LDA predicts that an As substitutional on Si in CaF2-type nickel disilicide (1/16 substitution) (remark: doubtful: it includes the strain energy of another functional's geometry) has a substitutional energy of 0.86 eV.
PBE+D3 predicts that a Cd substitutional on In in As₂Ga₂InP [P3m1, trigonal] (1/4 substitution) (remark: doubtful: it includes the strain energy of another functional's geometry) has a substitutional energy of 0.40 eV.